Simulation summary

Formula & Case & Theory & Remark & O 1s binding energy shift in the initial-state approximation, relative to the O mean in the pristine film [eV] & Initial-state O 1s core-level binding energy shift relative to the same atom in the defect-free structure [eV] \\
\hline
amorphous In-Ga-Zn oxide (In:Ga:Zn = 1:3:6) & O atom (bonded to 1 In, 1 Ga and 2 Zn; 2.93 Å from the defect) at an O vacancy holding one H (charge +1; as H on metal; the missing O was bonded to 1 In, 2 Ga and 1 Zn; nearest metals Ga at 1.8 Å, Zn at 1.9 Å, In at 2.6 Å, Ga at 2.9 Å and Ga at 3.3 Å) & DFT-r2SCAN & not checked against measurements; a learned potential made the glass; includes a lasting rearrangement of the glass; without the cell's charged background, about 0.2 eV higher per unit of positive charge; with the core hole its sign may differ & 0.72 & -0.04 \\
amorphous In-Ga-Zn-O (In:Ga:Zn = 5:1:6) & O atom (bonded to 3 In and 1 Ga; 3.86 Å from the defect) at an O vacancy (charge +2; the missing O was bonded to 2 In and 2 Zn; nearest metals In at 2.5 Å, Zn at 2.6 Å, Zn at 2.6 Å, Zn at 2.6 Å and In at 2.7 Å) & DFT-r2SCAN & not checked against measurements; a learned potential made the glass; without the cell's charged background, about 0.2 eV higher per unit of positive charge; with the core hole its sign may differ & 0.14 & 0.06 \\
non-crystalline In-Zn oxide of metal composition In:Zn = 2:1 & O atom (bonded to 3 In; 3.61 Å from the defect) at an O vacancy holding two H (charge +2; as one H on metal and a hydroxyl; the missing O was bonded to 4 In; nearest metals In at 2.1 Å, In at 2.2 Å, In at 2.7 Å, In at 3.1 Å and In at 3.5 Å) & DFT-r2SCAN & not checked against measurements; a learned potential made the glass; without the cell's charged background, about 0.2 eV higher per unit of positive charge; with the core hole its sign may differ & -0.26 & 0.20 \\
a-InGaZnO4 & O atom (bonded to 1 Ga and 2 Zn; 3.16 Å from the defect) at an O vacancy holding one H (charge -1; as H on metal; the missing O was bonded to 1 Ga and 2 Zn; nearest metals Ga at 1.8 Å, Zn at 2.1 Å, In at 2.5 Å, Zn at 3.0 Å and Zn at 3.4 Å) & DFT-r2SCAN & not checked against measurements; a learned potential made the glass; metals trap two of the electrons, and in HSE06 such forms are almost never as stable as charge +1; includes a lasting rearrangement of the glass; without the cell's charged background, about 0.2 eV higher per unit of positive charge; with the core hole its sign may differ & -0.01 & 0.17 \\
non-crystalline Ga-Zn oxide of metal composition Ga:Zn = 5:1 & O atom (bonded to 3 Ga; to 4 Ga without the defect; 3.34 Å from the defect) at an O vacancy holding one H (charge +1; as H on metal; the missing O was bonded to 2 Ga and 1 Zn; nearest metals Ga at 1.9 Å, Ga at 2.0 Å, Ga at 3.2 Å, Ga at 3.3 Å and Zn at 3.5 Å) & DFT-r2SCAN & not checked against measurements; a learned potential made the glass; without the cell's charged background, about 0.2 eV higher per unit of positive charge; with the core hole its sign may differ & 0.52 & 0.31 \\
amorphous In-Ga-Zn-O (In:Ga:Zn = 5:1:3) & O atom (bonded to 4 In; 3.36 Å from the defect) at interstitial H (charge +1; as a hydroxyl; nearest metals Zn at 2.3 Å, In at 2.6 Å, In at 2.7 Å, In at 2.7 Å and Zn at 3.0 Å) & DFT-r2SCAN & not checked against measurements; a learned potential made the glass; without the cell's charged background, about 0.2 eV higher per unit of positive charge; with the core hole its sign may differ & 0.06 & 0.23 \\
amorphous In-Ga-Zn oxide (In:Ga:Zn = 2:3:1) & O atom (bonded to 2 In and 1 Ga; 3.56 Å from the defect) at interstitial H (charge +1; as a hydroxyl; nearest metals Ga at 2.6 Å, In at 2.6 Å, Ga at 2.7 Å, In at 2.8 Å and In at 3.0 Å) & DFT-r2SCAN & not checked against measurements; a learned potential made the glass; without the cell's charged background, about 0.2 eV higher per unit of positive charge; with the core hole its sign may differ & 0.37 & 0.13 \\
amorphous In-Ga-Zn-O (In:Ga:Zn = 2:1:2) & O atom (bonded to 2 In, 1 Ga and 1 Zn; 3.17 Å from the defect) at interstitial H (charge -1; as H on metal; nearest metals Zn at 1.6 Å, Zn at 1.7 Å, Ga at 2.8 Å, Zn at 3.3 Å and Ga at 3.3 Å) & DFT-r2SCAN & not checked against measurements; a learned potential made the glass; usually not the lowest form at this charge; without the cell's charged background, about 0.2 eV higher per unit of positive charge; with the core hole its sign may differ & 0.26 & 0.02 \\